Calculated properties

Within PET-OMAD-S+D3(BJ) (machine-learned potential), C10H4N2S2 in P-1 (at 4 GPa) is found to have a lowest zone-center optical phonon frequency (negative if imaginary) of 88.61 cm^-1.
Mo₂Ta₂S₃Te₅ in P3m1 was studied in vdW-DF2, where its formation energy from the elements equals -0.42 eV/atom.